{"compound": "OH-covered SiO2 (0001) surface (α-quartz model) with 9.7 silanediol-type hydroxyls per nm², counted as OH", "system": "etch step (*O)2Si(OH)2 + SF4(g) → (*O)2SiF(OH) + SF3(OH)(g) (SF4 replacing OH), 1.44 nm² cell", "method": "transition-state theory on ωB97M-V//r2SCAN+rVV10", "remark": "r2SCAN+rVV10 missed its lab check on barriers", "log10 of the reaction rate per free site (s⁻¹) from the gas at 1 Torr and 25 °C": -12.8, "log10 of the reaction rate per free site (s⁻¹) from the gas at 1 Torr and 250 °C": -7.2, "log10 of the reaction rate per free site (s⁻¹) from the gas at 1 Torr and 600 °C": -4.0, "log10 k (k in s⁻¹) at 25 °C, starting from the adsorbed state": -6.1, "log10 k (k in s⁻¹) at 250 °C, starting from the adsorbed state": 1.2, "log10 k (k in s⁻¹) at 600 °C, starting from the adsorbed state": 5.1}